Simulation summary

HSE06 gives Pb3Sn7O20 [Cmmm] a computed lowest direct bandgap of 1.73 eV and a computed band gap with SOC of 1.76 eV.
HSE06 predicts that Ba2 Cd1 P1 Sb1 [#36] has a computed lowest direct bandgap of 1.25 eV.